[r2SCAN] ErRu₂Ta (space group Fm3̄m, cubic): bulk modulus = 199 GPa
[isotropic Eliashberg theory in PBEsol] Hf₃N₆NbTi₂ (space group C2/m, monoclinic): superconducting temperature by isotropic Eliashberg theory = 12.6 K
[r2SCAN] Mn4FeAl5Si5 (space group I4mm) (remark: the magnetic order is undecided): largest atomic moment = 1.20 μB, magnetisation = 0.06 T, size of the spin polarisation at Fermi level = 34 %, lead of parallel spins over the best other order = 0.0 meV per magnetic atom
[r²SCAN+rVV10] GeSe (space group P2₁3, cubic): net moment = 0.00 μB per atom
[r²SCAN+rVV10] CuMg₂NiSbSn (space group R3m, rhombohedral): net moment = 0.00 μB per atom
[r2SCAN] (001) AlAs₂Li surface (space group Pca2₁, orthorhombic) (remark: may be polar): surface energy = 0.40 J/m²
[PBEsol] CuPt₂Ra₂ (space group Immm, orthorhombic): density = 11.84 g/cm³, states at Fermi level = 0.35 per eV per atom
[r2SCAN] CdCu₄O₈Zn (space group I4̄m2, tetragonal): density = 5.65 g/cm³, energy above competing phases = 61 meV/atom, cohesive energy = 3.76 eV/atom
[r²SCAN+rVV10] Au₃RbSi₂SnTe₆ (space group P3, trigonal): shear modulus = 10 GPa, Young's modulus = 25 GPa
[r2SCAN] Al₄GaZn₃ (space group R3̄m, rhombohedral): energy of formation = 0.04 eV per atom
[r2SCAN] Sc3ReOs2Ge2B (space group Amm2): density = 10.57 g/cm³, energy above competing phases = 49 meV/atom, cohesive energy = 6.18 eV/atom, states at Fermi level = 0.61 per eV per atom
[r²SCAN+rVV10] Ga₂MgSe₂Te₂ (space group C2, monoclinic): energy of formation = -0.74 eV per atom
[r2SCAN] Pt₈Si₅Zn₃ (space group Pm, monoclinic): density = 12.98 g/cm³, cohesive energy = 5.23 eV/atom, states at Fermi level = 0.297 per eV per atom
[r2SCAN] Na₂S₄Se (space group Pnma, orthorhombic): net moment = 0.00 μB per atom
[r2SCAN] CNY₃ (space group Imm2, orthorhombic), spin-orbit: if heavy: logarithmic mean energy of the phonons that couple = 24.9 meV, product of λ and the phonons' mean square energy in r2SCAN, with any correction for spin-orbit coupling = 204 meV²
[Boltzmann equation in PET-OMat, on a structure that the potential relaxed and DFT didn't] CaO₅V₂ (space group Pmmn, orthorhombic), temperature: 300: share of the lattice thermal conductivity that is tunnelling between modes at 300 K by the Boltzmann equation in a learned potential = 7.69 %, share of the heat-carrying phonons' scattering that is by four-phonon collisions at 300 K by the Boltzmann equation in a learned potential = 10.5 %, free path beyond which half of the heat is carried at 300 K by the Boltzmann equation in a learned potential = 6.5 nm, lattice thermal conductivity along a at 300 K by the Boltzmann equation in a learned potential = 4.08 W/(m K), lattice thermal conductivity along b at 300 K by the Boltzmann equation in a learned potential = 4.94 W/(m K), lattice thermal conductivity along c at 300 K by the Boltzmann equation in a learned potential = 2.69 W/(m K)
[r2SCAN] Be₄HgI₁₀ (space group I4̄, tetragonal): net moment = 0.00 μB per atom
[r2SCAN] FeIr₂Sn (space group I4/mmm, tetragonal): largest atomic moment = 3.40 μB, magnetisation = 0.79 T, size of the spin polarisation at Fermi level = 2 %, lead of parallel spins over the best other order = 85 meV per magnetic atom
[r2SCAN] inverse Heusler AlCoFe₂: net moment = 1.54 μB per atom
[revTPSS] pyrochlore O₇Rh₂Y₂: volume = 11.8 Å³ per atom
[r2SCAN] F₅Hg₂K (space group P2₁/c, monoclinic): shear modulus = 20 GPa, Young's modulus = 53 GPa
[r2SCAN] SrCu9Au4 (space group P-31m): volume = 15.9 Å³ per atom
[r²SCAN+rVV10] AsBSe₃ (space group C2/m, monoclinic): density = 4.83 g/cm³, energy above competing phases = 117 meV/atom, cohesive energy = 3.54 eV/atom
[r²SCAN, from the optical spectrum] B₆Be₁₂Si (space group P3m1, trigonal): plasma energy of the free electrons = 4.12 eV